Formula; Space group; Case; Method; Remark; Result
ordered Ga0.5Al0.5Sb; P-4m2; Mn substitutional on Ga (MnGa), atomically ordered alloy; r2SCAN+rVV10 with HSE06 band edges; "a further charge may be stable; this method missed its lab check"; "highest stable charge state 0.00 e; lowest stable net charge -1 e"
clean NiAl(110) surface; -; ordered monolayer of the carboxylic acid C12H22O2 (R-COOH → RCOO* + ½ H2, R = undec-10-enyl); rev-vdW-DF2; "not checked against measurements; a small difference, which magnifies errors"; reaction energy per additional molecule as coverage goes from 3.46 to 4.33 nm⁻² (negative if favourable) -2.7 eV
Cr(C2H8NO)(OH)(H2O)4³⁺ (aq); -; "octahedral, quartet, ligand bound by 1 alcohol OH, protonated at amine N and coordinated alcohol O; ligand, in any protonation state: ethanolamine"; B3LYP-D4/C-PCM with no outer waters; -; "O-H bond distance (most positive H) 0.974 Å; zero point energy EZP 601.4 kJ/mol; coordination number of Cr 6"
amorphous InGaZn4O7 with an amorphous Al2O3 overlayer; -; "O atom (bonded to 1 H at 0.96 Å, 1 Zn at 2.00 Å and 1 In at 2.29 Å; bonded to the added H; 6.0 Å into the amorphous InGaZn4O7 from the interface) at Sn on Zn's site with added H (charge +3; 6.2 Å into the amorphous InGaZn4O7 from the interface) in a stack"; PBEsol ΔSCF on HSE06 geometries; "atoms' shifts narrowly missed their lab check; one small model of the interface; includes a wider rearrangement of the stack"; "O 1s core-level shift relative to the same atom in the defect-free structure 2.63 eV; initial-state part of the defect-induced O 1s BE shift (same atom, with vs. without the defect) 1.87 eV; final-state contribution to the O 1s core-level shift relative to the same atom without the defect 0.76 eV"
hydroxylated monoclinic (-111) HfO2 with surface densities of 2.3 × 10¹⁴ cm⁻² terminal OH, 2.3 × 10¹⁴ cm⁻² bridging OH and 2.3 × 10¹⁴ cm⁻² H2O; -; "surface Hf atom (bonded to 6 O, and to O of the adsorbate; 2.0 Å below the adsorbate-free surface's top heavy atom) beside intact adsorbed EtOH, coverage = 0.76/nm2"; PBEsol ΔSCF on r2SCAN+rVV10 geometries; "its lab check passed, but had no case like this; less sure for a transition metal in a compound"; Hf 4f7/2 BE shift from the substrate signal 0.24 eV
amorphous In-Ga-Zn oxide (In:Ga:Zn = 5:1:3); -; "O atom (bonded to 2 In and 2 Zn; 2.79 Å from the defect) at an O vacancy holding one H (charge -1; as H on metal; the missing O was bonded to 2 In, 1 Ga and 1 Zn; nearest metals Ga at 1.8 Å, In at 2.1 Å, In at 2.2 Å, Zn at 2.2 Å and In at 3.5 Å)"; HSE06 on r2SCAN geometries; "such values missed their lab check; a learned potential made the glass; it may ionize in a larger cell; metals trap two of the electrons, and in HSE06 such forms are almost never as stable as charge +1"; oxygen-17 quadrupolar coupling C_Q 4.28 MHz
reaction Co(acac)3* → Co(CH3C(O)CHC(CH2)O)(acac)2* + H* on Co/Si-terminated CoSi(100) precovered with 20.5 Co per nm²; -; 1.56 nm² cell, acac: acetylacetonate; harmonic transition-state theory on rev-vdW-DF2; "this method missed its lab check on clean surfaces' barriers; may be too fast, as any rise to the separated fragments isn't counted"; "log10 of the forward rate coefficient in s⁻¹ at 200 °C 12.8; log10 of the forward rate coefficient in s⁻¹ at 300 °C 12.8; log10 of the forward rate coefficient in s⁻¹ at 400 °C 12.9; log10 of the probability of reaction per surface impingement from the gas at 300 °C 0.0"
a Si dangling bond (backed by three N) with added S near the interface of Si3N4 on the polar faces of GaN; -; 1.0 Å into the amorphous Si3N4 from interface 2, the N face, (000-1), of GaN against Si3N4; TASK; "one site in one model; shallow levels aren't counted; a lower structure may be missing; the passivant also bonds to other atoms; its rebonding leaves an atom further out short of a bond"; "stable charge state q at EF = EV (GaN) 1 e; q(EF = E_CBM), GaN -1 e"